Computed values

Cs3BiSb2O6 in P-3m1 | r²SCAN | E_f: -1.57 eV/atom
La3Ru2Pd in P4/mmm | r²SCAN | E_f: -0.34 eV/atom
Pt14NbTi in P4/mmm, #123 | r²SCAN | E_f: -0.45 eV/atom
YFe4Ge6 in I-42m | r²SCAN | E_f: -0.12 eV/atom
C8H15Cl3HgN2 in Cc | r2SCAN+rVV10 | E_f: -0.27 eV/atom
Rh5V2Ti in Pbam, #55 | r²SCAN | E_f: -0.51 eV/atom
GaPtTcTi in F-43m, #216 | r²SCAN | E_f: -0.76 eV/atom
Ni3CuRb2F12 in R-3m, #166 | r2SCAN+U | E_f: -2.31 eV/atom
LaPd2Si2 in P4/nmm | r²SCAN | E_f: -0.94 eV/atom
FeP4 in P2_1/c, #14 | r²SCAN | E_f: -0.29 eV/atom
GaNi12Zr3 in P4/mmm, #123 | r²SCAN | E_f: -0.38 eV/atom
Bi2AgPtBa in P4/nmm, #129 | r2SCAN+rVV10 | E_f: -0.62 eV/atom